Computed values

RuSi (Fm-3m) (at 4.5 GPa) was studied in DFT (PBE), where its relative enthalpy ΔH vs. the P213 polymorph equals 688.8 meV atom⁻¹.